| compound | space group | method | result |
|---|---|---|---|
| KBaUCl6 | P-31c, No. 163 | r2SCAN+U | mean Bader charge on potassium atoms 0.89 e; mean Bader charge on barium atoms 1.63 e; mean Bader charge on uranium atoms 2.14 e; mean Bader charge on chlorine atoms -0.78 e |
| V6IrPd | Pm-3, No. 200 | r²SCAN | mean Bader charge on vanadium atoms 0.72 e; mean Bader charge on iridium atoms -2.45 e; mean Bader charge on palladium atoms -1.84 e |
| scheelite-type thorium germanate | - | r²SCAN | mean Bader charge on thorium atoms 2.88 e; mean Bader charge on germanium atoms 2.49 e; mean Bader charge on oxygen atoms -1.34 e |
| LaVSe4 | P-1, No. 2 | r2SCAN+rVV10 | mean Bader charge on lanthanum atoms 1.85 e; mean Bader charge on vanadium atoms 1.42 e; mean Bader charge on selenium atoms -0.82 e |
| Sr2MgGa4Sn3 | P-4m2 | r²SCAN | mean Bader charge on strontium atoms 1.41 e; mean Bader charge on magnesium atoms 1.36 e; mean Bader charge on gallium atoms -0.67 e; mean Bader charge on tin atoms -0.50 e |
| V3RuRh6 | P2_1/m, No. 11 | r²SCAN | mean Bader charge on vanadium atoms 1.17 e; mean Bader charge on ruthenium atoms -0.05 e; mean Bader charge on rhodium atoms -0.58 e |
| Sc6PS4 | Cmcm, No. 63 | r²SCAN | mean Bader charge on scandium atoms 1.48 e; mean Bader charge on phosphorus atoms -2.27 e; mean Bader charge on sulfur atoms -1.65 e |
| KNaTlCl3 | P2_1/m, No. 11 | r2SCAN+rVV10 | mean Bader charge on potassium atoms 0.86 e; mean Bader charge on sodium atoms 0.87 e; mean Bader charge on thallium atoms 0.69 e; mean Bader charge on chlorine atoms -0.81 e |
| Ta3Rh4Pd | Pmma | r²SCAN | mean Bader charge on tantalum atoms 1.24 e; mean Bader charge on rhodium atoms -0.81 e; mean Bader charge on palladium atoms -0.48 e |
| La12Ir6Sn | Im-3, No. 204 | r²SCAN | mean Bader charge on lanthanum atoms 1.10 e; mean Bader charge on iridium atoms -1.77 e; mean Bader charge on tin atoms -1.97 e |
| Pb2TiVO6 | I4mm, No. 107 | r2SCAN+U | mean Bader charge on lead atoms 1.42 e; mean Bader charge on titanium atoms 2.30 e; mean Bader charge on vanadium atoms 2.15 e; mean Bader charge on oxygen atoms -1.22 e |
| Cr12P7 | P-6, No. 174 | r²SCAN | mean Bader charge on chromium atoms 0.79 e; mean Bader charge on phosphorus atoms -1.35 e |
| Y4Pd2Zn | R-3m, No. 166 | r²SCAN | mean Bader charge on yttrium atoms 1.51 e; mean Bader charge on palladium atoms -2.40 e; mean Bader charge on zinc atoms -1.23 e |
| IrCu2Zn5 | I4/mmm, No. 139 | r²SCAN | mean Bader charge on iridium atoms -1.05 e; mean Bader charge on copper atoms -0.17 e; mean Bader charge on zinc atoms 0.28 e |
| La2Pt4CuSb3 | P-4m2, No. 115 | r²SCAN | mean Bader charge on lanthanum atoms 1.66 e; mean Bader charge on platinum atoms -1.10 e; mean Bader charge on copper atoms 0.13 e; mean Bader charge on antimony atoms 0.31 e |
| Ti2Pt9Sb | P4/mmm | r²SCAN | mean Bader charge on titanium atoms 1.71 e; mean Bader charge on platinum atoms -0.48 e; mean Bader charge on antimony atoms 0.90 e |